Relaxed structures from a DFT study of these cases:
- a 2-atom In cluster on monolayer MoTe2
- a single In adatom on monolayer MoTe2
- a 3-atom In cluster on monolayer MoTe2
- a 4-atom In cluster on monolayer MoTe2
- a 5-atom In cluster on monolayer MoTe2
- a 6-atom In cluster on monolayer MoTe2

They can include metastable forms and reference structures, such as a clean host or a free molecule. Learned potentials proposed many of the starting structures, and made any amorphous part.

A slab (In3Mo16Te32, net moment 1 μB), relaxed in PBEsol:
51
Lattice="13.9651 0 0 6.9826 12.0942 0 0 0 21.7983" pbc="T T F"
Te 1.742 1.002 1.937
Te 8.736 1.004 1.943
Te 12.224 1.005 1.947
Te 3.491 4.022 1.933
Te 6.987 4.029 1.936
Te 10.481 4.027 1.943
Te 13.966 4.021 1.948
Te 5.245 7.06 1.937
Te 12.205 7.062 1.908
Te 15.709 7.056 1.926
Te 6.986 10.085 1.936
Te 10.471 10.08 1.948
Te 13.952 10.088 1.908
Te 17.466 10.084 1.947
Te 5.236 1.011 1.951
Te 8.726 7.054 1.951
Mo 3.482 0.005 3.748
Mo 1.762 3.003 3.748
Mo 5.245 3.034 3.747
Mo 8.729 3.023 3.745
Mo 3.497 6.04 3.721
Mo 6.981 6.034 3.747
Mo 10.49 6.049 3.742
Mo 13.934 6.065 3.716
Mo 5.262 9.071 3.749
Mo 8.719 9.076 3.748
Mo 12.234 9.062 3.736
Mo 15.68 9.088 3.716
Mo 13.972 12.079 3.742
Mo 10.482 0.011 3.756
Mo 12.213 3.01 3.755
Mo 6.984 12.093 3.753
Te 5.243 1.004 5.544
Te 13.967 4.058 5.526
Te 5.228 7.049 5.55
Te 8.735 7.052 5.544
Te 15.693 7.065 5.494
Te 10.481 10.074 5.544
Te 17.434 10.065 5.528
Te 1.748 1.008 5.57
Te 8.724 1.011 5.55
Te 12.222 1.006 5.568
Te 3.492 4.042 5.554
Te 6.994 4.024 5.558
Te 10.469 4.034 5.55
Te 12.222 7.06 5.555
Te 6.984 10.077 5.57
Te 13.962 10.073 5.555
In 15.644 3.761 8.168
In 18.536 8.759 8.169
In 16.21 6.768 8.391

A slab (In3Mo16Te32, net moment 1 μB), relaxed in rev-vdW-DF2:
51
Lattice="14.1524 0 0 7.0762 12.2564 0 0 0 22.0907" pbc="T T F"
Te 1.767 1.014 1.979
Te 5.307 1.024 1.996
Te 8.851 1.02 1.99
Te 12.388 1.018 1.987
Te 3.539 4.077 1.978
Te 7.083 4.081 1.979
Te 10.619 4.082 1.99
Te 14.152 4.075 1.991
Te 8.843 7.148 1.996
Te 15.921 7.149 1.968
Te 5.315 7.153 1.98
Te 12.367 7.158 1.957
Te 7.082 10.219 1.979
Te 10.612 10.215 1.99
Te 14.137 10.224 1.957
Te 17.7 10.22 1.991
Mo 0.001 -0.001 3.8
Mo 3.53 0.001 3.798
Mo 10.625 0.014 3.804
Mo 1.784 3.043 3.796
Mo 12.376 3.048 3.804
Mo 5.319 3.075 3.796
Mo 8.844 3.064 3.799
Mo 3.546 6.122 3.775
Mo 7.074 6.112 3.796
Mo 10.629 6.131 3.795
Mo 14.122 6.146 3.766
Mo 5.332 9.192 3.797
Mo 8.84 9.199 3.798
Mo 12.393 9.187 3.79
Mo 15.891 9.21 3.765
Mo 14.158 12.243 3.795
Te 1.77 1.02 5.621
Te 5.311 1.02 5.601
Te 8.842 1.023 5.609
Te 12.387 1.019 5.624
Te 3.539 4.095 5.609
Te 7.086 4.08 5.619
Te 10.612 4.087 5.608
Te 14.153 4.108 5.579
Te 5.299 7.144 5.607
Te 8.849 7.147 5.602
Te 12.386 7.154 5.612
Te 15.905 7.159 5.553
Te 7.078 10.213 5.621
Te 10.62 10.21 5.606
Te 14.15 10.209 5.612
Te 17.67 10.202 5.58
In 15.815 3.831 8.332
In 18.747 8.893 8.327
In 16.312 6.922 8.521

A slab (In3Mo16Te32, net moment 3 μB), relaxed in PBEsol:
51
Lattice="13.9651 0 0 6.9826 12.0942 0 0 0 21.7983" pbc="T T F"
Te 1.75 1.01 1.938
Te 5.233 1.008 1.931
Te 12.228 1.011 1.927
Te 3.491 4.033 1.945
Te 6.976 4.03 1.933
Te 10.478 4.033 1.924
Te 13.963 4.032 1.949
Te 5.238 7.051 1.933
Te 8.729 7.051 1.934
Te 12.216 7.052 1.936
Te 6.98 10.079 1.932
Te 10.474 10.08 1.927
Te 13.967 10.079 1.943
Te 17.455 10.072 1.93
Te 8.729 1.007 1.969
Te 15.71 7.065 1.955
Mo 0.001 0.003 3.738
Mo 1.748 3.021 3.746
Mo 5.233 3.01 3.746
Mo 12.208 3.015 3.742
Mo 8.737 3.067 3.735
Mo 6.982 6.048 3.736
Mo 10.471 6.04 3.739
Mo 3.5 6.05 3.748
Mo 13.957 6.053 3.749
Mo 5.236 9.065 3.731
Mo 8.73 9.074 3.731
Mo 12.208 9.067 3.732
Mo 10.479 12.091 3.74
Mo 13.928 12.086 3.75
Mo 17.499 12.071 3.738
Mo 15.717 9.091 3.76
Te 1.747 1.002 5.544
Te 8.741 1 5.512
Te 3.489 4.033 5.549
Te 6.979 4.034 5.549
Te 13.961 4.029 5.544
Te 5.245 7.059 5.547
Te 8.727 7.064 5.54
Te 12.209 7.056 5.546
Te 6.986 10.076 5.535
Te 10.466 10.074 5.543
Te 5.224 1.006 5.566
Te 12.233 1.004 5.556
Te 10.474 4.033 5.561
Te 15.712 7.059 5.551
Te 13.954 10.077 5.556
Te 17.468 10.081 5.564
In 8.571 2.663 8.155
In 15.557 11.326 8.16
In 7.311 0.929 10.283

A slab (In3Mo16Te32, net moment 1 μB), relaxed in rev-vdW-DF2:
51
Lattice="14.1524 0 0 7.0762 12.2564 0 0 0 22.0907" pbc="T T F"
Te 17.703 10.201 1.95
Te 1.762 1.027 1.973
Te 5.294 1.015 1.956
Te 8.865 1.02 1.969
Te 12.386 1.026 1.994
Te 3.517 4.098 1.961
Te 7.08 4.082 2.008
Te 10.626 4.095 1.97
Te 14.153 4.09 1.995
Te 5.307 7.149 1.991
Te 8.85 7.149 1.985
Te 12.378 7.143 1.994
Te 15.92 7.155 2.001
Te 7.077 10.21 1.994
Te 10.609 10.204 1.975
Te 14.156 10.201 1.994
Mo 0.012 0.005 3.795
Mo 7.076 0.028 3.765
Mo 1.78 3.065 3.796
Mo 5.25 3.054 3.769
Mo 8.898 3.059 3.79
Mo 12.372 3.085 3.802
Mo 3.541 6.118 3.802
Mo 10.604 6.117 3.807
Mo 14.146 6.133 3.806
Mo 7.087 6.156 3.8
Mo 8.853 9.186 3.8
Mo 12.36 9.183 3.799
Mo 15.968 9.215 3.797
Mo 19.442 9.197 3.797
Mo 10.599 12.248 3.777
Mo 17.694 12.206 3.777
Te 7.064 4.064 5.54
Te 1.777 1.02 5.61
Te 5.311 1.018 5.576
Te 8.847 1.01 5.596
Te 12.379 1.015 5.587
Te 3.534 4.082 5.618
Te 10.618 4.087 5.633
Te 14.158 4.083 5.611
Te 12.375 7.145 5.617
Te 5.305 7.154 5.611
Te 8.846 7.153 5.623
Te 15.925 7.164 5.607
Te 7.075 10.215 5.602
Te 10.61 10.224 5.611
Te 14.148 10.234 5.574
Te 17.694 10.219 5.637
In 15.252 11.642 8.259
In 7.472 2.824 8.432
In 5.103 0.85 8.641

A slab (In4Mo16Te32), relaxed in r2SCAN+rVV10:
52
Lattice="14.1584 0 0 7.0792 12.2615 0 0 0 22.1" pbc="T T F"
Te 1.787 1.035 1.986
Te 5.31 1.023 2.016
Te 8.838 1.029 1.99
Te 12.386 1.021 2.012
Te 3.542 4.098 2.025
Te 7.083 4.088 2.019
Te 10.619 4.089 2.003
Te 14.159 4.083 1.998
Te 5.303 7.139 2.002
Te 8.854 7.133 1.97
Te 15.927 7.139 1.982
Te 12.385 7.154 2.003
Te 7.09 10.212 1.993
Te 10.63 10.225 1.984
Te 14.154 10.223 2.002
Te 17.688 10.209 2.003
Mo 0.038 0.015 3.779
Mo 3.526 0.002 3.797
Mo 7.09 0.008 3.804
Mo 10.582 0.007 3.789
Mo 5.311 3.064 3.809
Mo 8.86 3.054 3.804
Mo 12.389 3.083 3.799
Mo 15.92 3.062 3.803
Mo 10.607 6.135 3.793
Mo 14.165 6.125 3.786
Mo 7.089 6.153 3.789
Mo 17.685 6.158 3.813
Mo 5.31 9.175 3.782
Mo 8.88 9.158 3.761
Mo 12.382 9.201 3.792
Mo 15.909 9.159 3.784
Te 12.392 1.005 5.548
Te 7.094 10.214 5.541
Te 1.774 1.026 5.608
Te 5.306 1.014 5.595
Te 8.847 1.023 5.616
Te 3.537 4.096 5.593
Te 7.087 4.101 5.584
Te 10.618 4.098 5.595
Te 14.158 4.098 5.597
Te 5.313 7.175 5.639
Te 8.847 7.168 5.601
Te 12.389 7.152 5.584
Te 15.917 7.154 5.607
Te 10.603 10.205 5.59
Te 14.157 10.211 5.586
Te 17.694 10.208 5.56
In 19.488 11.514 8.205
In 17.867 8.715 8.276
In 7.796 9.389 8.359
In 19.755 9.945 10.513

A slab (In4Mo16Te32), relaxed in r2SCAN+rVV10:
52
Lattice="14.1584 0 0 7.0792 12.2615 0 0 0 22.1" pbc="T T F"
Te 1.772 1.025 2.005
Te 5.296 1.024 1.979
Te 8.833 1.031 1.991
Te 12.401 1.032 2.006
Te 3.539 4.095 2.033
Te 7.077 4.082 1.999
Te 10.621 4.095 1.99
Te 14.158 4.093 2.009
Te 5.308 7.136 1.984
Te 15.925 7.145 1.988
Te 8.851 7.15 2.008
Te 12.394 7.157 2.016
Te 7.096 10.219 1.981
Te 10.623 10.22 2.003
Te 14.156 10.217 2
Te 17.7 10.196 1.99
Mo 3.546 0.003 3.796
Mo 7.046 0.018 3.784
Mo 5.326 3.04 3.799
Mo 8.86 3.084 3.793
Mo 12.373 3.093 3.803
Mo 15.91 3.059 3.807
Mo 7.067 6.122 3.786
Mo 10.621 6.12 3.801
Mo 14.174 6.133 3.804
Mo 17.687 6.169 3.81
Mo 5.344 9.172 3.772
Mo 8.849 9.204 3.796
Mo 12.382 9.206 3.803
Mo 15.927 9.163 3.791
Mo 7.093 12.243 3.798
Mo 17.685 12.253 3.754
Te 12.374 1.014 5.547
Te 17.713 10.2 5.535
Te 1.776 1.016 5.598
Te 5.312 1.017 5.606
Te 8.841 1.018 5.564
Te 3.544 4.092 5.582
Te 7.082 4.09 5.596
Te 10.612 4.095 5.609
Te 14.156 4.094 5.605
Te 5.319 7.161 5.604
Te 8.842 7.15 5.583
Te 12.388 7.157 5.592
Te 15.929 7.164 5.622
Te 7.08 10.206 5.595
Te 10.615 10.22 5.599
Te 14.163 10.234 5.594
In 11.043 0.184 8.251
In 7.803 0.268 8.371
In 17.643 9.206 8.397
In 16.905 11.391 10.51

A slab (In4Mo16Te32), relaxed in r2SCAN+rVV10:
52
Lattice="14.1584 0 0 7.0792 12.2615 0 0 0 22.1" pbc="T T F"
Te 1.761 1.026 2.004
Te 5.313 1.036 1.984
Te 8.855 1.028 2.011
Te 12.387 1.021 2.016
Te 3.54 4.087 2.015
Te 7.079 4.086 2.014
Te 10.618 4.075 1.999
Te 14.159 4.077 2.004
Te 8.842 7.149 2.015
Te 12.393 7.129 1.971
Te 15.942 7.149 1.982
Te 5.309 7.153 2.012
Te 7.068 10.224 1.996
Te 10.602 10.233 1.974
Te 14.178 10.229 1.993
Te 17.706 10.221 2.01
Mo 12.375 9.186 3.73
Mo 3.554 0.02 3.78
Mo 7.063 0.026 3.791
Mo 5.311 3.055 3.804
Mo 8.853 3.071 3.809
Mo 12.382 3.068 3.806
Mo 15.924 3.063 3.803
Mo 7.066 6.123 3.809
Mo 10.63 6.111 3.786
Mo 14.183 6.135 3.778
Mo 17.689 6.137 3.802
Mo 5.316 9.197 3.807
Mo 8.835 9.216 3.786
Mo 15.943 9.169 3.79
Mo 7.079 12.253 3.806
Mo 17.695 12.26 3.809
Te 10.645 10.208 5.548
Te 14.127 10.199 5.54
Te 1.78 1.016 5.593
Te 5.304 1.016 5.607
Te 8.841 1.018 5.601
Te 12.39 1.023 5.603
Te 3.538 4.087 5.596
Te 7.075 4.082 5.604
Te 10.623 4.093 5.609
Te 14.159 4.1 5.592
Te 5.301 7.153 5.602
Te 8.862 7.16 5.562
Te 12.393 7.179 5.551
Te 15.92 7.151 5.605
Te 7.084 10.218 5.609
Te 17.692 10.212 5.599
In 13.128 7.279 8.536
In 10.265 8.008 8.455
In 11.084 10.844 8.539
In 14.018 10.16 8.565

A slab (In4Mo16Te32), relaxed in r2SCAN+rVV10:
52
Lattice="14.1584 0 0 7.0792 12.2615 0 0 0 22.1" pbc="T T F"
Te 1.77 1.024 2.015
Te 5.308 1.008 1.999
Te 8.848 1.012 2.001
Te 12.389 1.023 2.014
Te 3.532 4.082 2.011
Te 7.084 4.062 1.972
Te 10.636 4.083 1.987
Te 14.161 4.087 2.015
Te 5.29 7.17 1.974
Te 8.868 7.165 1.989
Te 12.395 7.154 2.011
Te 15.915 7.158 2
Te 7.082 10.235 1.982
Te 10.624 10.222 2.011
Te 14.156 10.217 2.015
Te 17.688 10.223 2.001
Mo 7.069 6.123 3.727
Mo 3.542 0.004 3.808
Mo 7.075 0.003 3.805
Mo 5.317 3.046 3.786
Mo 8.873 3.065 3.778
Mo 12.386 3.071 3.805
Mo 15.92 3.06 3.813
Mo 10.629 6.108 3.793
Mo 14.162 6.13 3.81
Mo 17.684 6.144 3.785
Mo 5.325 9.222 3.778
Mo 8.83 9.22 3.79
Mo 12.387 9.194 3.809
Mo 15.929 9.191 3.805
Mo 7.082 12.253 3.803
Mo 17.694 12.259 3.802
Te 7.086 4.113 5.546
Te 5.335 7.146 5.543
Te 8.812 7.134 5.544
Te 1.767 1.014 5.606
Te 5.312 1.025 5.605
Te 8.849 1.033 5.593
Te 12.387 1.02 5.596
Te 3.556 4.095 5.57
Te 10.611 4.085 5.603
Te 14.152 4.087 5.608
Te 12.38 7.147 5.601
Te 15.934 7.153 5.605
Te 7.074 10.214 5.606
Te 10.609 10.213 5.598
Te 14.161 10.219 5.603
Te 17.708 10.213 5.593
In 7.966 4.239 8.519
In 5.067 4.794 8.457
In 5.703 7.674 8.535
In 8.672 7.163 8.579

A slab (In4Mo16Te32), relaxed in r2SCAN+rVV10:
52
Lattice="14.1584 0 0 7.0792 12.2615 0 0 0 22.1" pbc="T T F"
Te 1.784 1.034 1.972
Te 5.307 1.021 2.019
Te 8.846 1.02 2.017
Te 12.376 1.028 1.985
Te 3.54 4.089 2.004
Te 7.081 4.069 1.985
Te 10.618 4.08 2.002
Te 14.156 4.085 2.008
Te 8.863 7.147 2
Te 5.312 7.15 2.014
Te 12.401 7.158 1.981
Te 15.933 7.153 2.001
Te 7.079 10.232 1.985
Te 10.635 10.222 1.999
Te 14.149 10.213 2.026
Te 17.677 10.228 1.983
Mo 7.078 0 3.811
Mo 14.172 0.041 3.762
Mo 1.776 3.053 3.793
Mo 5.315 3.081 3.803
Mo 8.835 3.074 3.804
Mo 12.384 3.055 3.796
Mo 7.094 6.087 3.783
Mo 10.664 6.134 3.784
Mo 14.156 6.144 3.789
Mo 17.682 6.122 3.804
Mo 8.862 9.212 3.777
Mo 12.37 9.169 3.812
Mo 15.939 9.19 3.804
Mo 19.439 9.232 3.774
Mo 17.704 12.248 3.797
Mo 10.595 12.258 3.793
Te 5.332 7.168 5.54
Te 7.077 10.232 5.541
Te 1.756 1.014 5.601
Te 5.295 1.023 5.586
Te 8.857 1.022 5.594
Te 12.406 1.012 5.592
Te 3.532 4.079 5.598
Te 7.078 4.084 5.615
Te 10.624 4.093 5.589
Te 14.158 4.088 5.584
Te 12.39 7.144 5.612
Te 15.919 7.149 5.6
Te 8.858 7.157 5.554
Te 10.595 10.208 5.634
Te 14.153 10.208 5.594
Te 17.696 10.218 5.61
In 6.76 8.038 8.21
In 9.988 7.962 8.301
In 7.417 11.244 8.379
In 7.987 9 10.516

A slab (In4Mo16Te32, net moment 2 μB), relaxed in r2SCAN+rVV10:
52
Lattice="14.1584 0 0 7.0792 12.2615 0 0 0 22.1" pbc="T T F"
Te 1.767 1.021 2.02
Te 5.301 1.024 2.001
Te 8.844 1.017 1.984
Te 12.395 1.021 1.995
Te 3.534 4.09 2.008
Te 7.073 4.082 1.976
Te 10.626 4.083 1.982
Te 14.162 4.088 2.009
Te 5.302 7.149 1.99
Te 8.851 7.161 1.98
Te 12.39 7.152 1.976
Te 15.924 7.151 2.02
Te 7.086 10.223 1.997
Te 10.625 10.22 2.009
Te 14.155 10.214 2.015
Te 17.699 10.217 2.019
Mo 3.546 0.002 3.806
Mo 7.076 0.011 3.792
Mo 10.617 0.026 3.789
Mo 1.773 3.071 3.808
Mo 5.312 3.07 3.794
Mo 8.846 3.068 3.768
Mo 12.387 3.06 3.793
Mo 3.544 6.131 3.805
Mo 7.086 6.122 3.764
Mo 10.622 6.133 3.767
Mo 14.131 6.142 3.797
Mo 5.335 9.184 3.792
Mo 8.849 9.196 3.794
Mo 12.389 9.166 3.797
Mo 15.92 9.193 3.811
Mo 21.227 12.255 3.806
Te 1.766 1.019 5.596
Te 5.312 1.032 5.595
Te 8.844 1.036 5.575
Te 12.379 1.026 5.601
Te 3.547 4.088 5.6
Te 7.089 4.092 5.576
Te 10.611 4.093 5.57
Te 14.148 4.093 5.59
Te 5.327 7.144 5.578
Te 8.852 7.141 5.571
Te 12.375 7.142 5.59
Te 15.925 7.159 5.628
Te 7.086 10.209 5.602
Te 10.625 10.207 5.592
Te 14.162 10.226 5.612
Te 17.706 10.219 5.579
In 14.309 8.437 8.256
In 17.832 8.377 8.28
In 16.588 11.327 8.352
In 16.207 9.37 10.52

A slab (In4Mo16Te32), relaxed in PBEsol:
52
Lattice="13.9651 0 0 6.9826 12.0942 0 0 0 21.7983" pbc="T T F"
Te 1.736 1.012 1.941
Te 5.24 1.026 1.921
Te 10.472 4.017 1.937
Te 13.964 4.02 1.94
Te 12.224 7.031 1.91
Te 15.727 7.049 1.92
Te 6.97 10.085 1.937
Te 10.456 10.095 1.911
Te 13.986 10.091 1.929
Te 17.464 10.081 1.95
Te 8.734 1.013 1.95
Te 12.218 1.007 1.954
Te 3.493 4.032 1.956
Te 6.983 4.033 1.954
Te 5.238 7.054 1.954
Te 8.72 7.05 1.955
Mo 3.508 0.021 3.726
Mo 6.963 0.025 3.738
Mo 10.485 6.026 3.734
Mo 13.992 6.05 3.724
Mo 15.722 9.041 3.737
Mo 8.716 9.091 3.734
Mo 12.209 9.064 3.675
Mo 10.472 -0.001 3.757
Mo 5.241 3.013 3.754
Mo 8.73 3.03 3.758
Mo 12.214 3.027 3.753
Mo 15.706 3.021 3.751
Mo 6.97 6.04 3.762
Mo 17.449 6.056 3.753
Mo 5.243 9.07 3.757
Mo 6.983 12.087 3.753
Te 1.757 1.001 5.549
Te 13.965 4.045 5.549
Te 8.745 7.065 5.525
Te 12.226 7.084 5.504
Te 10.503 10.07 5.505
Te 13.93 10.058 5.5
Te 5.23 0.998 5.566
Te 8.718 1.002 5.555
Te 12.222 1.009 5.56
Te 3.489 4.031 5.553
Te 6.979 4.025 5.566
Te 10.477 4.036 5.564
Te 5.228 7.055 5.565
Te 15.698 7.054 5.565
Te 6.988 10.079 5.564
Te 17.446 10.072 5.555
In 10.225 7.917 8.318
In 13.081 7.192 8.429
In 11.036 10.749 8.434
In 13.962 10.066 8.495

A slab (In4Mo16Te32), relaxed in rev-vdW-DF2:
52
Lattice="14.1524 0 0 7.0762 12.2564 0 0 0 22.0907" pbc="T T F"
Te 1.76 1.026 1.985
Te 5.31 1.039 1.965
Te 8.85 1.026 1.994
Te 12.382 1.021 1.997
Te 3.539 4.086 1.999
Te 7.076 4.086 1.997
Te 10.613 4.071 1.98
Te 14.151 4.076 1.985
Te 5.308 7.149 1.996
Te 8.839 7.146 1.998
Te 12.39 7.128 1.956
Te 15.938 7.143 1.965
Te 7.063 10.22 1.979
Te 10.598 10.229 1.957
Te 14.17 10.223 1.977
Te 17.697 10.216 1.993
Mo 12.369 9.183 3.733
Mo 3.555 0.022 3.777
Mo 7.057 0.026 3.789
Mo 10.613 -0.001 3.806
Mo 5.311 3.055 3.803
Mo 8.848 3.07 3.807
Mo 12.377 3.067 3.803
Mo 15.917 3.061 3.8
Mo 7.063 6.121 3.81
Mo 10.627 6.106 3.783
Mo 14.18 6.132 3.777
Mo 17.685 6.136 3.803
Mo 5.313 9.191 3.806
Mo 8.832 9.215 3.784
Mo 15.934 9.163 3.788
Mo 7.075 12.249 3.803
Te 1.779 1.016 5.605
Te 5.302 1.015 5.622
Te 8.837 1.018 5.612
Te 12.385 1.023 5.617
Te 3.536 4.085 5.609
Te 7.073 4.079 5.621
Te 10.617 4.089 5.619
Te 14.152 4.098 5.605
Te 15.913 7.148 5.621
Te 5.3 7.15 5.621
Te 8.861 7.158 5.576
Te 12.389 7.173 5.566
Te 7.08 10.215 5.62
Te 10.638 10.207 5.564
Te 14.12 10.195 5.556
Te 17.683 10.208 5.611
In 10.267 7.986 8.491
In 13.193 7.235 8.574
In 14.068 10.182 8.624
In 11.078 10.891 8.584

A slab (In4Mo16Te32), relaxed in PBEsol:
52
Lattice="13.9651 0 0 6.9826 12.0942 0 0 0 21.7983" pbc="T T F"
Te 1.759 1.02 1.906
Te 12.209 1.014 1.923
Te 3.491 4.033 1.94
Te 6.984 4.017 1.924
Te 10.474 4.025 1.942
Te 13.964 4.03 1.95
Te 8.742 7.049 1.944
Te 12.23 7.06 1.916
Te 15.714 7.055 1.938
Te 6.983 10.093 1.931
Te 10.49 10.082 1.933
Te 17.435 10.086 1.92
Te 5.235 1.008 1.959
Te 8.731 1.009 1.956
Te 5.24 7.051 1.954
Te 13.955 10.074 1.965
Mo 13.983 0.046 3.712
Mo 1.754 3.008 3.74
Mo 5.24 3.041 3.75
Mo 12.214 3.011 3.745
Mo 6.996 6.006 3.737
Mo 17.44 6.037 3.75
Mo 10.521 6.051 3.735
Mo 13.96 6.064 3.737
Mo 8.748 9.087 3.726
Mo 19.168 9.101 3.724
Mo 10.444 12.09 3.738
Mo 17.468 12.078 3.745
Mo 6.985 0.002 3.757
Mo 8.715 3.034 3.753
Mo 12.196 9.041 3.757
Mo 15.721 9.063 3.75
Te 5.222 1.008 5.537
Te 8.741 1.009 5.549
Te 10.481 4.037 5.547
Te 13.967 4.034 5.537
Te 5.254 7.068 5.504
Te 8.735 7.061 5.515
Te 6.98 10.091 5.491
Te 13.957 10.069 5.545
Te 1.734 0.997 5.564
Te 12.241 0.995 5.556
Te 3.482 4.023 5.554
Te 6.98 4.026 5.573
Te 12.217 7.051 5.576
Te 15.7 7.05 5.556
Te 10.449 10.071 5.599
Te 17.451 10.077 5.568
In 6.754 7.993 8.113
In 9.955 7.89 8.205
In 7.435 11.183 8.264
In 7.995 8.966 10.422

A slab (In4Mo16Te32), relaxed in rev-vdW-DF2:
52
Lattice="14.1524 0 0 7.0762 12.2564 0 0 0 22.0907" pbc="T T F"
Te 1.784 1.032 1.954
Te 5.303 1.02 2.003
Te 8.845 1.022 1.999
Te 12.371 1.028 1.97
Te 3.538 4.087 1.983
Te 7.079 4.07 1.968
Te 10.614 4.078 1.986
Te 14.15 4.082 1.992
Te 5.309 7.146 1.998
Te 8.858 7.147 1.986
Te 15.927 7.149 1.98
Te 12.394 7.155 1.961
Te 7.078 10.226 1.974
Te 10.627 10.217 1.982
Te 14.143 10.209 2.008
Te 17.672 10.223 1.965
Mo 7.078 0.002 3.807
Mo 14.168 0.042 3.763
Mo 1.778 3.05 3.791
Mo 5.311 3.081 3.8
Mo 8.832 3.073 3.803
Mo 12.377 3.054 3.797
Mo 7.091 6.086 3.785
Mo 10.659 6.131 3.782
Mo 14.15 6.143 3.784
Mo 17.671 6.117 3.8
Mo 8.861 9.208 3.781
Mo 12.364 9.165 3.807
Mo 15.933 9.185 3.8
Mo 19.428 9.225 3.775
Mo 17.697 12.242 3.796
Mo 10.588 12.253 3.793
Te 1.756 1.015 5.617
Te 5.294 1.023 5.597
Te 8.854 1.022 5.609
Te 12.401 1.011 5.608
Te 3.531 4.077 5.612
Te 7.074 4.081 5.629
Te 10.619 4.093 5.605
Te 14.155 4.088 5.595
Te 12.385 7.141 5.624
Te 15.911 7.146 5.612
Te 5.323 7.161 5.553
Te 8.854 7.154 5.575
Te 7.073 10.229 5.557
Te 14.146 10.204 5.603
Te 17.686 10.213 5.624
Te 10.593 10.204 5.651
In 6.791 8.038 8.286
In 10.083 7.898 8.38
In 7.484 11.309 8.434
In 8.05 9.018 10.626

A slab (In5Mo16Te32, net moment 1 μB), relaxed in r2SCAN+rVV10:
53
Lattice="14.1584 0 0 7.0792 12.2615 0 0 0 22.1" pbc="T T F"
Te 14.106 10.257 1.907
Te 1.76 1.021 2.024
Te 5.292 1.031 2.006
Te 8.854 1.037 1.978
Te 12.397 1.022 2.01
Te 3.542 4.045 1.968
Te 7.069 4.085 2.016
Te 10.62 4.089 2.023
Te 14.168 4.074 1.991
Te 12.392 7.145 2
Te 5.325 7.151 2.013
Te 8.842 7.154 2.015
Te 15.974 7.15 2.034
Te 7.092 10.221 2.003
Te 10.592 10.22 2.008
Te 17.72 10.223 2.015
Mo 15.826 9.296 3.735
Mo 7.087 0 3.763
Mo 10.604 0.033 3.792
Mo 1.778 3.077 3.809
Mo 5.285 3.067 3.81
Mo 8.837 3.052 3.801
Mo 12.409 3.066 3.806
Mo 3.609 6.016 3.794
Mo 7.088 6.122 3.812
Mo 10.61 6.142 3.807
Mo 14.155 6.094 3.783
Mo 5.365 9.196 3.812
Mo 8.834 9.195 3.819
Mo 12.399 9.221 3.765
Mo 7.076 12.246 3.815
Mo 10.61 12.258 3.807
Te 15.963 7.192 5.486
Te 17.665 10.207 5.528
Te 1.767 1.024 5.602
Te 5.326 1.011 5.574
Te 8.837 1.018 5.595
Te 12.38 1.022 5.6
Te 3.537 4.06 5.647
Te 7.077 4.08 5.601
Te 10.617 4.082 5.588
Te 14.166 4.092 5.609
Te 5.312 7.143 5.603
Te 8.843 7.145 5.612
Te 12.412 7.165 5.551
Te 7.084 10.222 5.633
Te 10.633 10.207 5.587
Te 14.135 10.247 5.561
In 13.789 7.714 8.42
In 11.624 11.705 8.396
In 16.699 7.322 8.509
In 14.491 10.579 8.506
In 17.458 10.243 8.638

A slab (In5Mo16Te32, net moment 1 μB), relaxed in r2SCAN+rVV10:
53
Lattice="14.1584 0 0 7.0792 12.2615 0 0 0 22.1" pbc="T T F"
Te 12.391 7.088 1.946
Te 5.295 1.033 1.999
Te 8.889 1.046 1.953
Te 12.395 1.019 2.022
Te 1.709 1.054 1.964
Te 3.522 4.09 2.008
Te 7.078 4.106 1.985
Te 10.62 4.092 2.019
Te 14.153 4.083 2.018
Te 15.925 7.13 1.999
Te 5.316 7.16 2.031
Te 8.858 7.16 2.01
Te 7.084 10.225 2.01
Te 14.163 10.188 1.985
Te 17.712 10.219 2.014
Te 10.645 10.234 2.051
Mo 7.149 0.021 3.729
Mo 10.611 0.018 3.801
Mo 3.429 0.102 3.782
Mo 5.318 3.107 3.786
Mo 8.829 3.068 3.784
Mo 12.389 3.061 3.813
Mo 15.912 3.058 3.813
Mo 7.099 6.122 3.808
Mo 10.639 6.146 3.805
Mo 14.139 6.127 3.806
Mo 17.688 6.127 3.807
Mo 12.431 9.044 3.775
Mo 5.327 9.212 3.817
Mo 8.821 9.189 3.806
Mo 15.945 9.163 3.784
Mo 7.088 12.26 3.822
Te 5.336 1.008 5.484
Te 10.661 10.235 5.502
Te 14.158 10.228 5.499
Te 8.829 1.026 5.573
Te 12.38 1.019 5.607
Te 3.54 4.086 5.599
Te 7.079 4.086 5.603
Te 10.602 4.087 5.585
Te 14.152 4.092 5.607
Te 5.316 7.147 5.593
Te 12.394 7.113 5.649
Te 15.924 7.146 5.602
Te 8.859 7.157 5.606
Te 7.092 10.219 5.624
Te 17.682 10.22 5.579
Te 1.739 1.046 5.653
In 13.369 10.152 8.44
In 9.913 11.351 8.411
In 5.522 0.788 8.469
In 16.178 10.963 8.473
In 8.375 1.572 8.65
